initially bare Si(100), with buckled dimers (p(2×2)), then modified (added HCl: 6.8 per nm²), recoil ejection of SiCl3 from the surface, kick along the outward normal to the group SiCl3 as a whole, which has 1 Si-Si bond to the surface and whose Si lies 1.03 Å below the highest atom, 1.18 nm² cell at 0 K by r2SCAN molecular dynamics (remark: this method missed its lab check on differences between elements' cohesive energies; the threshold for a recoil of one of its atoms alone could be quite different) -> minimum recoil energy for ejection 4.29 eV, threshold recoil energy as a multiple of the removal energy without relaxation 1.48